Simulation summary

tetragonal Mg2ZnN2 (space group I4/mmm) by G₀W₀@r2SCAN (with r2SCAN's spin-orbit coupling added) → calculated least direct gap by G0W0 with spin-orbit coupling 3.89 eV, calculated excess of the least direct gap over the band gap by G0W0 with spin-orbit coupling 0.76 eV